Within DFT-r2SCAN, Re on Ce's site in ceria (CeO2) (space group Fm-3m) (remark: this charge state isn't settled) is found to have a distance from the Re atom to its nearest neighbour, O (charge -1) of 1.93 Å and a displacement of the Re atom from the lattice site (charge -1) of 0.21 Å.
the polar Pca2₁ phase of HfO2 with 6.25 cat.% Gd and compensating vacancies on 1.56% of O sites (epitaxially strained to the (111) plane of the polar phase at +1% biaxial strain, in its own lowest-energy orientation, single Hf30Gd2O63 SQS) was studied in DFT-r2SCAN (remark: not checked against measurements), where its shortest edge of the pseudocubic cell equals 5.072 Å, its middle edge of the pseudocubic cell equals 5.111 Å and its longest edge of the pseudocubic cell equals 5.286 Å.
In on Hf's site next to Y on Hf's site in monoclinic HfO2 (space group P21/c) (charge -1, spin 1/2, about C1 symmetry, nucleus: Y with 7 O at 2.17 to 2.34 Å, part of the defect, 4.3 Å from the atom with the most spin) was studied in DD-PBE0 on HSE06 geometries (remark: this charge is never the stable one), where its net spin on the atom (in its Voronoi cell) equals 0.002 electrons.
Within DFT-PBEsol, Nb at the Σ5 (310)[001] symmetric tilt grain boundary in fcc Cu (one solute atom per 0.81 nm²) (remark: the same calculation in r2SCAN missed its lab check) is found to have a segregation energy from a substitutional site in bulk Cu (negative if bound) (most stable site) of -1.20 eV.
Within DFT-r2SCAN, an O atom (bonded to 2 Ga and 2 Zn; to 2 Ga and 1 Zn without the defect; 3.69 Å from the defect) at an O vacancy (charge +2; the missing O was bonded to 1 In and 2 Ga; nearest metals In at 2.3 Å, Ga at 2.3 Å, Ga at 2.4 Å, In at 2.9 Å and In at 3.4 Å) in In-Ga-Zn oxide (amorphous, 3:2:1 metal atomic ratio) (remark: not checked against measurements; a learned potential made the glass; includes a lasting rearrangement of the glass; without the cell's charged background, about 0.2 eV higher per unit of positive charge; with the core hole its sign may differ) is found to have an initial-state O 1s binding-energy shift (relative to its element's mean in the defect-free film) of 0.82 eV and an initial-state O 1s binding-energy shift (relative to the same atom without the defect) of 0.77 eV.
Within DFT-r2SCAN, a Zn atom (bonded to 5 O at 1.90 to 2.38 Å) in In-Ga-Zn oxide (amorphous, 1:3:2 metal atomic ratio) (defect-free quenched configuration #6) (remark: such values missed their lab check; a learned potential made the glass) is found to have a quadrupole coupling C_Q of ⁶⁷Zn of -25.6 MHz and a field-gradient asymmetry η of 0.49.
Within DFT-r2SCAN, migration of the S interstitial in tetragonal tantalum metal (space group P4_2/mnm) (highest TS for 3D diffusion, S coordination: 7 Ta, off-lattice host Ta) is found to have a vibrational energy ħω of S in the fixed host (lower of two modes across the path) of 43 meV and a vibrational energy ħω of S in the fixed host (higher of two modes across the path) of 66 meV.
Migration of the B interstitial in tetragonal Ti2CN (space group I4_1/amd) (rate-limiting transition state for 3D diffusion, B with 1 N and 1 C neighbors) was studied in DFT-r2SCAN, where its vibrational energy ħω of B in the fixed host (lower of two modes across the path) equals 114 meV and its vibrational energy ħω of B in the fixed host (higher of two modes across the path) equals 149 meV.
Within harmonic transition-state theory on rev-vdW-DF2, the reaction Ir(MeCp)(chd)* → Ir(cyclo[C(CH2)CHCHCHCH])(chd)* + H* on Ir(211) (chd: 1,3-cyclohexadiene) (remark: this method missed its lab check on barriers; an adsorbate's ring lies on the surface, and has nearly left its metal) is found to have a log10 of the forward rate constant in s⁻¹ (200 °C) of -0.3, a log10 of the forward rate constant in s⁻¹ (300 °C) of 2.1 and a log10 of the forward rate constant in s⁻¹ (400 °C) of 3.7.
Within harmonic transition-state theory on RPBE//rev-vdW-DF2, the reaction Si(CH3)3(OC(CH3)(CHC(CH3)(O)))* → acac* + Si(CH3)3* on Co(0001) (acac: acetylacetonate) (remark: the reactant is unbound in this method, so this means little) is found to have a log10 of the forward rate constant in s⁻¹ (200 °C) of -2.0, a log10 of the forward rate constant in s⁻¹ (300 °C) of 0.4 and a log10 of the forward rate constant in s⁻¹ (400 °C) of 2.2.
Cr on Ga's site in Ga3AlP4 (space group P-43m) (an ordered alloy) was studied in DD-RSH-CAM, where its distance from the Cr atom to its nearest neighbour, P (charge +1) equals 2.36 Å, its displacement of the Cr atom from the lattice site (charge +1) equals 0.02 Å, its distance from the Cr atom to its nearest neighbour, P (charge 0) equals 2.38 Å, its displacement of the Cr atom from the lattice site (charge 0) equals 0.14 Å, its distance from the Cr atom to its nearest neighbour, P (charge -1) equals 2.43 Å and its displacement of the Cr atom from the lattice site (charge -1) equals 0.01 Å.
Within optB86b-vdW on r2SCAN geometries, Si substituting for Mo in orthorhombic molybdenum hemicarbide (space group Pbcn) (remark: not checked against measurements) is found to have a solution energy (against bulk Si and bulk Mo) of 1.90 eV.
A surface O atom (bonded to 2 La, and to W of the adsorbate; 0.2 Å above the adsorbate-free surface's top heavy atom) beside the adsorbed product of the step O-H* + WF6 → O-WF5* + HF on hydroxylated hexagonal La2O3(0001), with 10.0 OH per nm² (coverage 0.83 per nm²) was studied in PBEsol ΔSCF on r2SCAN+rVV10 geometries (remark: its lab check passed, but had no case like this; one of several forms of this termination; the surface is metastable, as it has a lower form; the substrate's O line converged slowly; the product may have lower forms; a little less sure, as it converged slowly), where its core-level O 1s binding-energy shift (relative to the substrate's own line) equals 1.68 eV.
Within LAK ΔSCF on r2SCAN geometries, an O atom (bonded to 3 Hf at 1.97 to 2.78 Å; 3.0 Å from the defect's centre; 4.5 Å into the monoclinic HfO2(010) from the electrode's outer plane) at interstitial O (4.1 Å into the monoclinic HfO2(010) from the electrode's outer plane) in a stack of monoclinic HfO2(010) between TiN(001) electrodes (remark: atoms' shifts narrowly missed their lab check; one small model of the interface; the stack has a lower, rebuilt form; includes a wider rearrangement of the stack; atoms move off their sites; the shift's zero is unsure by a few tenths of an eV) is found to have a core-level O 1s binding-energy shift (relative to the mean line 3 to 5.5 Å from the metal in the monoclinic HfO2(010) without the defect) of -0.63 eV.
Within r2SCAN molecular dynamics, one impact of a neutral 5 eV O atom on monolayer of WSe2 (incident along the normal, on a line that passes 0.51 Å from Se at the top and 1.48 Å from W 1.7 Å below the top, slab at 0 K) (remark: not checked against measurements; one trajectory, not a mean) is found to have a number of the slab's bonds left broken of 0.00.
one nitrogen atom introduced into the amorphous W4N structure (single cell, most stable site, neighbours W 2.03, 2.04, 2.05, 2.05, 2.16 Å) was studied in DFT-r2SCAN (remark: a learned potential made the glass), where its vibrational frequency of N in the fixed host (lowest of three modes) equals 507 cm⁻¹, its vibrational frequency of N in the fixed host (middle of three modes) equals 580 cm⁻¹ and its vibrational frequency of N in the fixed host (highest of three modes) equals 700 cm⁻¹.
Within PBEsol on rescaled r2SCAN geometries, S at a vacancy trap on the Nb sublattice of tetragonal niobium trialuminide (space group I4/mmm) (S coordination: 8 Al, incl. E_f(V_Nb) vs. elemental Nb, S source: S2 gas) (remark: not checked against measurements) is found to have a solution energy (without zero-point energy) of 1.12 eV and a solution energy (with zero-point energy from r2SCAN) of 1.14 eV.
Within r2SCAN+rVV10, the ligand transfer F* + AlCl(CH3)2 → Cl* + AlF(CH3)2, which hands Cl to a top Zr atom (originally bonded to 6 F) on a-ZrF4 (periodic surface cell, 1.39 nm² in area) (remark: this method missed its lab check on barriers; a higher saddle may lie on the way; a lower path may exist; a more strongly bound state lies off this path; one site of one small amorphous model) is found to have an overall barrier (largest rise from any state to a later one, desorption included) of 1.68 eV.
Within r2SCAN+rVV10, the band of the antisymmetric C-H stretch of CH3 bonded to C (4 modes per cell) at the reacting site before the step O-AlMe(OiPr)* + H2O → O-Al(OH)(OiPr)* + CH4 (earlier: AlMe2(OiPr) monomer binds at O-H and loses Me as CH4) on amorphous InGaZnO4 with a surface OH density of 6.9 nm⁻² (computational cell 1.2 nm² in area) (remark: such values missed their lab check in r2SCAN+rVV10; one small patch, and a learned potential made the glass) is found to have a harmonic wavenumber (intensity-weighted mean) of 3095 cm-1, an anharmonic wavenumber (Morse estimate) of 2968 cm-1 and a harmonic wavenumber with D in place of H of 2292 cm-1.
Within DFT-HSE06, amorphous indium zinc oxide (1:5 In:Zn) with one O replaced by F (site average, EF at the conduction-band edge, referenced to ½F2 and ½O2) (remark: a learned potential made the glass; not checked against measurements) is found to have a formation energy (charge +1) of -1.28 eV.
Within DFT-r2SCAN, a Zn atom (bonded to 4 O; 2.85 Å from the defect) at interstitial H (charge -1; as a hydroxyl; nearest metals Zn at 2.3 Å, Zn at 2.4 Å, Ga at 2.6 Å, Zn at 2.9 Å and Ga at 2.9 Å) in amorphous Ga-Zn-O with Ga:Zn = 1:1 (remark: such values missed their lab check; a learned potential made the glass; metals trap two of the electrons; includes a lasting rearrangement of the glass) is found to have a quadrupole coupling C_Q of ⁶⁷Zn of 22.7 MHz and a field-gradient asymmetry η of 0.42.
Within LAK on r2SCAN geometries, a Ga atom (bonded to 4 O; 3.24 Å from the defect) at interstitial H (charge +1; as a hydroxyl; nearest metals Ga at 2.4 Å, Ga at 2.4 Å, Ga at 2.7 Å, In at 3.1 Å and Ga at 3.1 Å) in In-Ga-Zn oxide (amorphous, 1:4:1 metal atomic ratio) (remark: such values missed their lab check; a learned potential made the glass) is found to have a quadrupole coupling C_Q of ⁷¹Ga of -10.9 MHz.
Gd,Si-codoped polar orthorhombic (Pca2_1) Hf0.5Zr0.5O2 with Gd on 6.25% and Si on 3.12% of the cation sites and compensating vacancies on 1.56% of the O sites (mechanically free, single Zr15Hf14Gd2SiO63 SQS, monodomain, long axis as 1, polarization as 3, sign of P taken from the fluorite reference) was studied in DFT-PBEsol (remark: not checked against measurements), where its elastic constant C44 equals 68 GPa, its elastic constant C55 equals 65 GPa and its elastic constant C66 equals 102 GPa.
The vacancy-Hf pair (V_Ga–Hf_Ga) in monoclinic gallia (charge -1, spin 1/2, on the Ga site with 4 O at a mean 1.84 Å and the Ga site with 4 O at a mean 1.84 Å, about Cs symmetry, nucleus: Ga with 6 O at 1.93 to 2.11 Å, 1.99 Å from the atom with the most spin, mean of 2 alike) was studied in DD-PBE0 on HSE06 geometries (remark: this charge is never the stable one), where its quadrupole coupling eQVzz/h of ⁶⁹Ga equals 10.8 MHz and its net spin on the atom (in its Voronoi cell) equals -0.007 electrons.
An In atom (bonded to 5 O; 3.99 Å from the defect) at interstitial H (charge +1; as a hydroxyl; nearest metals Zn at 2.3 Å, Zn at 2.5 Å, Zn at 2.8 Å, Ga at 3.1 Å and Zn at 3.1 Å) in In-Ga-Zn oxide (amorphous, 3:1:2 metal atomic ratio) was studied in LAK on r2SCAN geometries (remark: such values missed their lab check, which had only other elements; a learned potential made the glass), where its quadrupole coupling C_Q of ¹¹⁵In equals -156 MHz.
Within harmonic transition-state theory on rev-vdW-DF2, the surface reaction W(CH3)6_ad → W(CH2)(CH3)5_ad + H_ad on Si-terminated WSi2(112) (tetragonal phase) in the presence of 6.4 coadsorbed Cl per nm² (slab area 1.24 × 10⁻¹⁴ cm² per cell) (remark: this method missed its lab check on clean surfaces' barriers; the layer has a lower arrangement that the search missed; the surface itself rearranges; the layer rearranges into a higher form than its reference, and a lower one may exist; may include a further rebuilding of the surface; only an estimate, as no saddle converged; may be too fast, as any rise to the separated fragments isn't counted) is found to have a log10 of the reaction probability per collision from the gas (300 °C, if the layer doesn't block it) of -9.8.
Ni substituting for Ru in tetragonal Ru-Al compound Ru2Al3 (space group I4/mmm) (element-rich limits at μi = μi(pure element) or where a vacancy formation energy reaches zero, other compounds neglected) was studied in optB86b-vdW on r2SCAN geometries (remark: not checked against measurements), where its solution energy (Ru-rich, Ni from bulk Ni) equals 0.29 eV and its solution energy (Al-rich, Ni from bulk Ni) equals -1.38 eV.
Within ωB97M-V//ωB97X-D3(BJ), the gas-phase dissociative ionization e⁻ + ScCp2(SH) → ScCp2⁺ + SH + 2 e⁻ (remark: not checked against measurements) is found to have a thermochemical threshold energy at 0 K of 8.97 eV.
Within DFT-r2SCAN, Ta dissolved in cubic Ru-Ti compound RuTi (space group Pm-3m) (element-rich limits at μi = μi(pure element) or where a vacancy formation energy reaches zero, other compounds neglected) (remark: this method missed its lab check; this route is in doubt) is found to have an equilibrium activation energy of diffusion by Ru vacancies, from its most stable site (Ru-rich) of 10.29 eV and an equilibrium activation energy of diffusion by Ru vacancies, from its most stable site (Ti-rich) of 5.36 eV.
A substitutional O impurity in elemental silicon-I (total spin moment of 1 μB in the +1 charge state and 0 μB in the 0 charge state) was studied in DD-r2SCAN (remark: it has rearranged away from the named sites; a lower electronic state was found; from an extrapolated curve; such values missed their lab check), where its relaxation energy (charge +1, from the geometry of charge 0) equals 0.51 eV and its Huang Rhys factor (charge +1, from the geometry of charge 0) equals 31.
Within ωB97X-D3(BJ), gaseous BCl(OCH3)2 is found to have a dipole moment of 2.46 D.
Within DFT-HSE06, the N-Al pair (N_O–Al_Zr) in monoclinic zirconium oxide (charge -1, spin 1/2, on the O site with 3 Zr at a mean 2.09 Å, about C1 symmetry, nucleus: O with 3 Zr at 2.05 to 2.16 Å, 2.82 Å from the atom with the most spin) (remark: this charge is never the stable one) is found to have an isotropic ¹⁷O hyperfine coupling a of -10.7 MHz, an axial ¹⁷O hyperfine coupling b (A∥ = a + 2b) of -4.98 MHz, a quadrupole coupling eQVzz/h of ¹⁷O of 0.75 MHz, a field-gradient asymmetry η of 0.78, a net spin on the atom (in its Voronoi cell) of 0.030 electrons and a net s spin on the atom (in its PAW sphere) of 0.001 electrons.